{"compound": "YInS₂ (yttrium indium sulfide)", "space_group": "No. 166", "system": "temperature: 600, bands: hse06, carriers: holes, doping: 19", "method": "perturbation theory (r²SCAN)", "electronic permittivity, as AMSET was given it": 7.6}
{"compound": "intermetallic BaMg₂Bi₂", "space_group": "No. 62", "system": "temperature: 600, bands: hse06, carriers: electrons, doping: 19", "method": "perturbation theory (r²SCAN)", "electronic permittivity, as AMSET was given it": 11.5}
{"compound": "MgB4", "space_group": "Pnma", "system": "temperature: 300, bands: hse06, carriers: electrons, doping: 19", "method": "perturbation theory (r²SCAN)", "electronic permittivity, as AMSET was given it": 10.6}
{"compound": "alpha-SnTe", "system": "temperature: 300, bands: hse06, carriers: holes, doping: 19", "method": "perturbation theory (r²SCAN)", "electronic permittivity, as AMSET was given it": 36.2}
{"compound": "Bi₂GaAsTe₆", "space_group": "No. 146", "system": "temperature: 900, bands: hse06, carriers: holes, doping: 19", "method": "perturbation theory (r²SCAN)", "electronic permittivity, as AMSET was given it": 15.9}
{"compound": "Cu₃TaTe₄ (copper tantalum telluride)", "space_group": "No. 42", "method": "perturbation theory (r²SCAN)", "electronic permittivity, as AMSET was given it": 9.5}
{"compound": "CuPdSe2Cl", "space_group": "Pnma", "system": "temperature: 600, bands: hse06, carriers: electrons, doping: 19", "method": "perturbation theory (r²SCAN)", "electronic permittivity, as AMSET was given it": 14.0}
{"compound": "TlInSe₂ (thallium indium selenide)", "space_group": "No. 140", "method": "perturbation theory (r²SCAN)", "electronic permittivity, as AMSET was given it": 8.4}
{"compound": "ScSiTe₃", "space_group": "No. 148", "system": "temperature: 900, bands: hse06, carriers: electrons, doping: 19", "method": "perturbation theory (r²SCAN)", "electronic permittivity, as AMSET was given it": 9.4}
{"compound": "chalcopyrite MgSnAs₂", "system": "temperature: 600, bands: hse06, carriers: electrons, doping: 19", "method": "perturbation theory (r²SCAN)", "electronic permittivity, as AMSET was given it": 9.6}
{"compound": "AgBSe₂", "space_group": "No. 33", "system": "temperature: 900, bands: hse06, carriers: electrons, doping: 19", "method": "perturbation theory (r²SCAN)", "electronic permittivity, as AMSET was given it": 8.0}
{"compound": "sulvanite-type Cu₃VTe₄", "system": "temperature: 600, bands: hse06, carriers: electrons, doping: 19", "method": "perturbation theory (r²SCAN)", "electronic permittivity, as AMSET was given it": 10.7}
{"compound": "CuAu3Ga2Al2Te8", "space_group": "P-4", "system": "temperature: 600, bands: hse06, carriers: holes, doping: 19", "method": "perturbation theory (r²SCAN)", "electronic permittivity, as AMSET was given it": 11.9}
{"compound": "AgCuInGaTe₄", "space_group": "No. 82", "method": "perturbation theory (r²SCAN)", "electronic permittivity, as AMSET was given it": 10.9}
{"compound": "SrPt₂As₂ (strontium platinum arsenide)", "space_group": "No. 60", "system": "temperature: 600, bands: hse06, carriers: electrons, doping: 19", "method": "perturbation theory (r²SCAN)", "electronic permittivity, as AMSET was given it": 15.4}
{"compound": "Cu₂CdSiTe₂S₂", "space_group": "No. 5", "method": "perturbation theory (r²SCAN)", "electronic permittivity, as AMSET was given it": 8.7}